Calculated properties

* antiparallel bilayer of CdI2-type ZnCl2 on GaS in AbbA CbA stacking, stacking notation starts at the bottom, capitals mark anions, common in-plane lattice imposed on the layers: HSE06-D3(BJ) on r²SCAN+rVV10 geometries (remark: not checked against measurements; sensitive to the layer spacing, which this method didn't relax) total energy minus that of the AbbA BaC structure -0.77 meV per unit cell